Calculated properties

Calculations on NbRh5In4 in P4/mmm, no. 123 with HSE06 yield a calculated energy gap of 0.00 eV.
With optB86b-vdW, we obtain for Ca3Ni7Ge2 in R-3m a calculated energy gap of 0.00 eV.
Calculations on the (001) surface of PtS2 in Fd-3m (10.0 Å film) with PBEsol yield a calculated energy gap of 0.42 eV. In the lab, bulk PtS2 (P-3m1) shows a band gap of 0.95 eV (layer-type structure).
Calculations on Cs2TeO2F4(010) in C2/m, no. 12 (6.3 Å film) with HSE06 yield a calculated energy gap of 5.23 eV.
Calculations on a (101) film of LaPd4In2 (about 9 Å thick (on the ordered crystal's own axes), with Sn for the outermost In) with HSE06 yield a calculated energy gap of 0.00 eV.
Calculations on Rb4TeSSe4 in Cm, no. 8 with HSE06 yield a calculated energy gap of 1.79 eV.
With PBEsol, we obtain for BaMgGa4 in P6/mmm, no. 191 a calculated energy gap of 0.00 eV.
With TPSS, we obtain for TiMoGe4 in Pmn21 a calculated energy gap of 0.00 eV.